Calculated properties

Within DFT-r2SCAN, a neutral Sb vacancy defect (site 2 of 2) in Sn2Sb2Te5 (Cm, no. 8) (36-atom cell, from the pure elements) (remark: doubtful: it includes the strain energy of another functional's geometry) is found to have a formation energy of 0.7 eV.